Computed values

When an O atom (bonded to 2 Ga and 1 Zn; 3.15 Å from the defect) at an O vacancy holding one H (charge -1; as H on metal; the missing O was bonded to 3 Ga; nearest metals Ga at 1.2 Å, Ga at 1.8 Å, Ga at 2.8 Å, Ga at 2.9 Å and Zn at 3.5 Å) in non-crystalline Ga-Zn oxide of metal composition Ga:Zn = 2:1 is calculated with HSE06 on r2SCAN geometries (remark: such values missed their lab check; a learned potential made the glass; metals trap two of the electrons), the quadrupole coupling C_Q of ¹⁷O is 5.66 MHz.
When an O atom (bonded to 1 Ga and 3 Zn; 2.82 Å from the defect) at an O vacancy (charge 0; the missing O was bonded to 4 Zn; nearest metals Zn at 1.6 Å, Zn at 1.7 Å, Zn at 1.7 Å, Zn at 2.0 Å and Zn at 3.1 Å) in amorphous Ga-Zn oxide (Ga:Zn = 1:5) is calculated with LAK on r2SCAN geometries (remark: such values missed their lab check; a learned potential made the glass; the sign means little, as η is near 1), the quadrupole coupling C_Q of ¹⁷O is 4.26 MHz.
We ran r²SCAN on an O atom (bonded to 3 Ga; 2.35 Å from the defect) at an O vacancy holding one H (charge -1; as H on metal; the missing O was bonded to 1 In and 2 Ga; nearest metals Ga at 1.7 Å, In at 1.8 Å, Ga at 2.2 Å, Ga at 3.2 Å and Ga at 3.3 Å) in non-crystalline In-Ga oxide of metal composition In:Ga = 1:5 (remark: such values missed their lab check; a learned potential made the glass; metals trap two of the electrons, and in HSE06 such forms are almost never as stable as charge +1) and found that its quadrupole coupling C_Q of ¹⁷O is 6.02 MHz and its field-gradient asymmetry η is 0.20.
When an O atom (bonded to 2 Ga and 1 Zn; 2.78 Å from the defect) at an O vacancy with one H 3.9 Å away (charge -1; as H on metal; the missing O was bonded to 2 Ga and 2 Zn; the metals nearest to the vacant site are Ga at 1.4 Å, Ga at 1.7 Å, Ga at 2.1 Å, Ga at 3.0 Å and Ga at 3.6 Å) in non-crystalline Ga-Zn oxide of metal composition Ga:Zn = 5:1 is calculated with HSE06 on r2SCAN geometries (remark: such values missed their lab check; a learned potential made the glass; metals trap two of the electrons), the quadrupole coupling C_Q of ¹⁷O is 4.16 MHz.
We ran HSE06 on r2SCAN geometries on an O atom (bonded to 2 In and 1 Ga; 3.38 Å from the defect) at interstitial H (charge -1; as H on metal; nearest metals Ga at 1.6 Å, In at 2.4 Å, In at 3.1 Å, In at 3.3 Å and Ga at 3.6 Å) in non-crystalline In-Ga oxide of metal composition In:Ga = 3:1 (remark: such values missed their lab check; a learned potential made the glass; usually not the lowest form at this charge; includes a lasting rearrangement of the glass) and found that its quadrupole coupling C_Q of ¹⁷O is 6.16 MHz.
When an O atom (bonded to 3 Ga; 2.71 Å from the defect) at an O vacancy holding one H (charge +1; as H on metal; the missing O was bonded to 3 Ga; nearest metals Ga at 1.9 Å, Ga at 2.1 Å, Ga at 2.1 Å, Ga at 3.0 Å and Ga at 3.2 Å) in amorphous Ga2O3 is calculated with HSE06 on r2SCAN geometries (remark: such values missed their lab check; a learned potential made the glass), the quadrupole coupling C_Q of ¹⁷O is 6.55 MHz.
When an O atom (of a hydroxyl; neighbours Ga at 1.90 Å (which has 5 O), In at 2.19 Å (5 O); H at 0.981 Å; 0.98 Å from the defect) at interstitial H (charge -1; as a hydroxyl; nearest metals Ga at 2.3 Å, Ga at 2.4 Å, In at 2.6 Å, In at 2.8 Å and Ga at 3.0 Å) in amorphous In-Ga oxide (In:Ga = 2:1) is calculated with LAK on r2SCAN geometries (remark: such values missed their lab check; a learned potential made the glass; it may ionize in a larger cell; metals trap two of the electrons, and in HSE06 such forms are almost never as stable as charge +1; includes a lasting rearrangement of the glass), the quadrupole coupling C_Q of ¹⁷O is -5.75 MHz and the field-gradient asymmetry η is 0.67.
When an O atom (bonded to 3 In and 1 Zn; 2.84 Å from the defect) at an O vacancy (charge 0; the missing O was bonded to 2 In and 2 Zn; nearest metals Zn at 1.7 Å, In at 1.9 Å, In at 2.3 Å, Zn at 2.3 Å and Zn at 2.9 Å) in non-crystalline In-Zn oxide of metal composition In:Zn = 1:5 is calculated with HSE06 on r2SCAN geometries (remark: such values missed their lab check; a learned potential made the glass; it may ionize in a larger cell), the quadrupole coupling C_Q of ¹⁷O is 2.89 MHz.
When an O atom (bonded to 1 In and 2 Ga; 2.38 Å from the defect) at an O vacancy (charge +2; the missing O was bonded to 3 Ga; nearest metals Ga at 1.9 Å, Ga at 2.1 Å, Ga at 2.4 Å, Ga at 3.1 Å and In at 3.3 Å) in amorphous In-Ga oxide (In:Ga = 1:2) is calculated with HSE06 on r2SCAN geometries (remark: such values missed their lab check; a learned potential made the glass), the quadrupole coupling C_Q of ¹⁷O is 4.39 MHz.
We ran LAK on r2SCAN geometries on an O atom (bonded to 3 In and 1 Zn; to 2 In and 2 Zn without the defect; 1.94 Å from the defect) at an O vacancy (charge +2; the missing O was bonded to 3 In and 1 Zn; nearest metals In at 2.0 Å, Zn at 2.4 Å, In at 2.5 Å, In at 2.6 Å and Zn at 3.2 Å) in non-crystalline In-Zn oxide of metal composition In:Zn = 2:1 (remark: such values missed their lab check; a learned potential made the glass) and found that its quadrupole coupling C_Q of ¹⁷O is 2.71 MHz.
When an O atom (bonded to 1 Ga and 3 Zn; 3.78 Å from the defect) at an O vacancy (charge 0; the missing O was bonded to 1 Ga and 3 Zn; nearest metals Ga at 1.4 Å, Zn at 2.0 Å, Zn at 2.4 Å, Zn at 2.5 Å and Ga at 3.4 Å) in non-crystalline Ga-Zn oxide of metal composition Ga:Zn = 1:2 is calculated with r²SCAN (remark: such values missed their lab check; a learned potential made the glass; includes a lasting rearrangement of the glass), the quadrupole coupling C_Q of ¹⁷O is -1.81 MHz and the field-gradient asymmetry η is 0.41.
When an O atom (bonded to 2 Ga and 1 Zn; 3.48 Å from the defect) at an O vacancy holding one H (charge +1; as H on metal; the missing O was bonded to 2 Ga and 1 Zn; nearest metals Ga at 1.8 Å, Ga at 2.7 Å, Zn at 3.0 Å, Zn at 3.5 Å and Ga at 3.6 Å) in non-crystalline Ga-Zn oxide of metal composition Ga:Zn = 1:1 is calculated with HSE06 on r2SCAN geometries (remark: such values missed their lab check; a learned potential made the glass), the quadrupole coupling C_Q of ¹⁷O is 5.52 MHz.
We ran HSE06 on r2SCAN geometries on an O atom (bonded to 4 In; 3.22 Å from the defect) at an O vacancy (charge +2; the missing O was bonded to 3 In; nearest metals In at 2.3 Å, In at 2.5 Å, In at 3.2 Å, In at 3.6 Å and In at 3.7 Å) in non-crystalline In-Zn oxide of metal composition In:Zn = 5:1 (remark: such values missed their lab check; a learned potential made the glass; includes a lasting rearrangement of the glass) and found that its quadrupole coupling C_Q of ¹⁷O is 2.09 MHz.
We ran r²SCAN on an O atom (bonded to 4 Zn; 3.62 Å from the defect) at interstitial H (charge -1; as H on metal; nearest metals Zn at 1.7 Å, Zn at 2.0 Å, In at 2.0 Å, In at 2.8 Å and Zn at 3.3 Å) in amorphous In-Zn oxide (In:Zn = 1:2) (remark: such values missed their lab check; a learned potential made the glass; it may ionize in a larger cell; usually not the lowest form at this charge) and found that its quadrupole coupling C_Q of ¹⁷O is 2.03 MHz and its field-gradient asymmetry η is 0.77.
We ran r²SCAN on an O atom (bonded to 3 In; 2.85 Å from the defect) at an O vacancy holding two H (charge 0; as two H on metals; the missing O was bonded to 1 In and 2 Ga; nearest metals Ga at 2.0 Å, Ga at 2.2 Å, In at 2.7 Å, In at 3.4 Å and In at 3.6 Å) in amorphous InGaZnO_x (In/Ga/Zn molar ratio 3/1/1) (remark: such values missed their lab check; a learned potential made the glass) and found that its quadrupole coupling C_Q of ¹⁷O is 4.73 MHz and its field-gradient asymmetry η is 0.27.
We ran r²SCAN on an O atom (neighbours Ga at 1.83 Å (which has 4 O), Ga at 1.99 Å (5 O), Zn at 2.09 Å (4 O); 3.23 Å from the defect) at an O vacancy (charge 0; the missing O was bonded to 2 Ga and 1 Zn; nearest metals Zn at 1.3 Å, Ga at 1.5 Å, Ga at 2.9 Å, Ga at 3.2 Å and Ga at 3.3 Å) in amorphous In-Ga-Zn oxide (In:Ga:Zn = 1:4:1) (remark: such values missed their lab check; a learned potential made the glass) and found that its quadrupole coupling C_Q of ¹⁷O is 3.70 MHz and its field-gradient asymmetry η is 0.82.
When an O atom (bonded to 3 In at 2.03 to 2.12 Å) in non-crystalline In-Ga oxide of metal composition In:Ga = 1:1 (quenched sample no. 5, free of defects) is calculated with HSE06 on r2SCAN geometries (remark: such values missed their lab check; a learned potential made the glass), the quadrupole coupling C_Q of ¹⁷O is 5.84 MHz.
We ran LAK on r2SCAN geometries on an O atom (bonded to 2 In and 2 Ga; 3.62 Å from the defect) at interstitial H (charge -1; as a hydroxyl; nearest metals Ga at 2.5 Å, In at 2.7 Å, In at 2.9 Å, In at 2.9 Å and In at 3.0 Å) in amorphous InGaZnO_x (In/Ga/Zn molar ratio 3/2/1) (remark: such values missed their lab check; a learned potential made the glass; it may ionize in a larger cell; metals trap two of the electrons, and in HSE06 such forms are almost never as stable as charge +1; includes a lasting rearrangement of the glass) and found that its quadrupole coupling C_Q of ¹⁷O is 2.15 MHz.
When an O atom (bonded to 1 Ga and 2 Zn; 2.97 Å from the defect) at an O vacancy (charge +2; the missing O was bonded to 4 Zn; nearest metals Zn at 2.3 Å, Zn at 2.4 Å, Zn at 2.4 Å, Zn at 3.3 Å and Zn at 3.4 Å) in amorphous InGaZnO4 (a-InGaZnO4) is calculated with r²SCAN (remark: such values missed their lab check; a learned potential made the glass), the quadrupole coupling C_Q of ¹⁷O is 4.67 MHz and the field-gradient asymmetry η is 0.16.
We ran LAK on r2SCAN geometries on an O atom (bonded to 3 In and 1 Zn; 2.78 Å from the defect) at an O vacancy (charge 0; the missing O was bonded to 2 In and 2 Zn; nearest metals In at 1.3 Å, Zn at 2.1 Å, In at 2.4 Å, Zn at 3.1 Å and Zn at 3.1 Å) in amorphous InGaZnO_x (In/Ga/Zn molar ratio 2/1/3) (remark: such values missed their lab check; a learned potential made the glass) and found that its quadrupole coupling C_Q of ¹⁷O is 2.35 MHz.
We ran r²SCAN on an O atom (bonded to 2 In and 2 Zn at 1.98 to 2.17 Å) in non-crystalline In-Zn oxide of metal composition In:Zn = 1:1 (quenched sample no. 6, free of defects) (remark: such values missed their lab check; a learned potential made the glass; the sign means little, as η is near 1) and found that its quadrupole coupling C_Q of ¹⁷O is 3.00 MHz and its field-gradient asymmetry η is 0.99.
When an O atom (bonded to 4 In; 3.35 Å from the defect) at an O vacancy holding two H (charge 0; as two H on metals; the missing O was bonded to 4 In; nearest metals In at 2.1 Å, In at 2.2 Å, In at 2.4 Å, In at 2.9 Å and In at 3.9 Å) in amorphous In2O3 (a-In2O3) is calculated with LAK on r2SCAN geometries (remark: such values missed their lab check; a learned potential made the glass; the sign means little, as η is near 1), the quadrupole coupling C_Q of ¹⁷O is 2.09 MHz.
We ran r²SCAN on an O atom (bonded to 1 In, 1 Ga and 1 Zn at 1.83 to 2.10 Å) in amorphous InGaZnO_x (In/Ga/Zn molar ratio 2/1/1) (quenched sample no. 8, free of defects) (remark: such values missed their lab check; a learned potential made the glass) and found that its quadrupole coupling C_Q of ¹⁷O is 5.41 MHz and its field-gradient asymmetry η is 0.18.
We ran r²SCAN on an O atom (bonded to 2 Ga and 2 Zn; 2.97 Å from the defect) at an O vacancy holding one H (charge +1; as H on metal; the missing O was bonded to 2 Ga and 1 Zn; nearest metals Ga at 1.8 Å, Zn at 2.0 Å, Ga at 2.8 Å, Zn at 3.3 Å and Ga at 3.5 Å) in amorphous InGaZnO_x (In/Ga/Zn molar ratio 1/3/2) (remark: such values missed their lab check; a learned potential made the glass; includes a lasting rearrangement of the glass) and found that its quadrupole coupling C_Q of ¹⁷O is -2.19 MHz and its field-gradient asymmetry η is 0.80.
We ran HSE06 on r2SCAN geometries on an O atom (bonded to 1 Ga and 2 Zn; 3.30 Å from the defect) at an O vacancy with one H 3.4 Å away (charge -1; as H on metal; the missing O was bonded to 1 Ga and 3 Zn; the metals nearest to the vacant site are Zn at 1.5 Å, Ga at 1.6 Å, Zn at 2.8 Å, Zn at 3.3 Å and Zn at 3.4 Å) in amorphous InGaZnO_x (In/Ga/Zn molar ratio 1/1/2) (remark: such values missed their lab check; a learned potential made the glass; metals trap two of the electrons, and in HSE06 such forms are almost never as stable as charge +1) and found that its quadrupole coupling C_Q of ¹⁷O is 5.37 MHz.
We ran LAK on r2SCAN geometries on an O atom (bonded to 3 Ga and 1 Zn; to 2 Ga and 1 Zn without the defect; 2.94 Å from the defect) at an O vacancy with one H 2.5 Å away (charge -1; as H on metal; the missing O was bonded to 2 Ga and 1 Zn; the metals nearest to the vacant site are Ga at 1.4 Å, Zn at 1.6 Å, Ga at 2.9 Å, Ga at 3.4 Å and Zn at 3.4 Å) in amorphous In-Ga-Zn oxide (In:Ga:Zn = 2:3:1) (remark: such values missed their lab check; a learned potential made the glass; metals trap two of the electrons, and in HSE06 such forms are almost never as stable as charge +1) and found that its quadrupole coupling C_Q of ¹⁷O is 1.97 MHz.
When an O atom (bonded to 2 Ga and 1 Zn; to 3 Ga and 1 Zn without the defect; 2.26 Å from the defect) at an O vacancy (charge +2; the missing O was bonded to 1 In, 2 Ga and 1 Zn; nearest metals In at 2.2 Å, Ga at 2.3 Å, Ga at 2.3 Å, Zn at 2.4 Å and Ga at 3.2 Å) in amorphous InGaZnO_x (In/Ga/Zn molar ratio 1/2/1) is calculated with r²SCAN (remark: such values missed their lab check; a learned potential made the glass; includes a lasting rearrangement of the glass), the quadrupole coupling C_Q of ¹⁷O is 5.37 MHz and the field-gradient asymmetry η is 0.31.
When an O atom (bonded to 2 Ga and 1 Zn; 2.63 Å from the defect) at an O vacancy (charge 0; the missing O was bonded to 2 Ga and 1 Zn; nearest metals Ga at 1.5 Å, Ga at 1.6 Å, Zn at 2.4 Å, Ga at 3.3 Å and Zn at 3.5 Å) in amorphous In-Ga-Zn oxide (In:Ga:Zn = 1:3:6) is calculated with LAK on r2SCAN geometries (remark: such values missed their lab check; a learned potential made the glass), the quadrupole coupling C_Q of ¹⁷O is 4.98 MHz.